DFT results

With r2SCAN+rVV10, we obtain for the reaction Ge-S + HF → Ge-F + H-S of one molecule with one Ge-S bond in a-GeS2 (at the saddle point, for one site chosen for a low-lying TS (bond length 2.25 Å, attacked Ge neighbors: 4 S, leaving S neighbors: 2 Ge, Ge–S–Ge angle: 104°)) (remark: a learned potential made the glass; other bonds change too; the highest of 2 saddles; a higher saddle may lie on the way) a distance between the attacked Ge and the leaving S of 3.21 Å, a Ge(attacked)–F(molecule) distance of 3.46 Å, a d(F_molecule–H_transferred) of 0.95 Å and a distance between the leaving S and the transferred H of 3.43 Å.